Calculated properties

When Ti4Ta11 (C2/m) is calculated with PBEsol, the B0 is 177 GPa. We ran HSE06 on Li3O(NO3) (P63/mmc) and found that its theoretical energy gap is 2.0 eV. We ran HSE06 with independent particles on Li3LuAt6 (P312) (wavelength: 193) and found that its optical absorption coefficient at 193 nm (HSE06 bands) is 95.37 per μm, its electronic contribution to the relative permittivity from HSE06 bands at the independent-particle level is 4.97 and its Abbe number νd calculated with HSE06 bands is 14.2. We ran r2SCAN on andalusite (Al2SiO5) (temperature: 600) and found that its LTC in the direction of easiest heat flow at 600 K from the phonon Boltzmann equation at the r2SCAN level is 7.38 W/mK, its Tr(κL)/3 of the isotopically pure material at 600 K (BTE, r2SCAN functional) is 5.79 W/mK, its four-phonon scattering rate of heat-carrying phonons normalized to their total rate at 600 K (Boltzmann equation, r2SCAN functional) is 10.7 %, its Λ at κ_cum/κL = 0.5 (r2SCAN phonon BTE, 600 K) is 20.0 nm, its lattice thermal conductivity along the a axis at 600 K from the Boltzmann transport equation with r2SCAN is 3.90 W/mK and its lattice contribution to the thermal conductivity along b at 600 K (Boltzmann transport, r2SCAN meta-GGA) is 6.01 W/mK.